Calculated properties

Crystal, System, Method, Remark, Initial-state O 1s binding-energy shift (relative to its element's mean in the defect-free film) [eV], Initial-state O 1s binding-energy shift (relative to the same atom without the defect) [eV]
amorphous In-Ga-Zn-O (In:Ga:Zn = 1:2:1), "O atom (bonded to 1 Ga and 2 Zn; 3.05 Å from the defect) at an O vacancy (charge 0; the missing O was bonded to 2 Ga and 1 Zn; nearest metals Ga at 1.5 Å, Ga at 1.6 Å, Zn at 2.1 Å, Zn at 3.4 Å and Ga at 3.5 Å)", r2SCAN, not checked against measurements; a learned potential made the glass; with the core hole its sign may differ, -0.34, -0.10
a-InGaZnO₄ obtained at a quenching rate of 270 K ps⁻¹, "O atom (bonded to 2 Ga and 1 Zn; 3.49 Å from the defect) at an O vacancy (charge 0; the missing O was bonded to 3 In and 1 Ga; nearest metals In at 1.5 Å, In at 2.1 Å, In at 2.4 Å, Ga at 2.8 Å and In at 3.7 Å)", r2SCAN, not checked against measurements; a learned potential made the glass; with the core hole its sign may differ, 0.19, -0.39
amorphous In-Ga-Zn oxide (In:Ga:Zn = 2:1:1), "O atom (bonded to 3 In and 1 Zn; 3.35 Å from the defect) at an O vacancy (charge 0; the missing O was bonded to 2 In, 1 Ga and 1 Zn; nearest metals Zn at 1.4 Å, In at 2.3 Å, In at 2.4 Å, Ga at 2.4 Å and Zn at 3.5 Å)", r2SCAN, not checked against measurements; a learned potential made the glass; it may ionize in a larger cell; with the core hole its sign may differ, 0.15, -0.09
a-InZnO (In:Zn = 5:1), "O atom (bonded to 4 In; 3.49 Å from the defect) at interstitial H (charge -1; as H on metal; nearest metals Zn at 1.6 Å, In at 1.9 Å, In at 2.9 Å, Zn at 3.1 Å and In at 3.5 Å)", r2SCAN, "not checked against measurements; a learned potential made the glass; usually not the lowest form at this charge; without the cell's charged background, about 0.2 eV higher per unit of positive charge; with the core hole its sign may differ", 0.18, -0.04